Tb2RuB6 (Pbam) by r²SCAN → E_form -0.73 eV per atom